PBE+U gives BaCo4SnO7 (space group I-4) a formation energy of -1.71 eV/atom.

PBE gives Er3Cu4Sn4 (space group Immm) a formation energy of -0.48 eV/atom.

r2SCAN+U gives KCaMoF5 (space group Pmmm) a formation energy of -3.12 eV/atom.

r2SCAN gives L10 TiGa (space group P4/mmm) a formation energy of -0.53 eV/atom.

r2SCAN predicts that ZrH3 (space group Pm-3n) has a formation energy of -0.40 eV/atom.

PBE predicts that Cs5AuTe2 (space group C2/c) has a formation energy of -0.81 eV/atom.

r2SCAN+rVV10 predicts that Bi2InO3I3 (space group Pmmn) has a formation energy of -1.15 eV/atom.

r2SCAN+U gives Th3UO8 (space group R-3m) a formation energy of -4.13 eV/atom.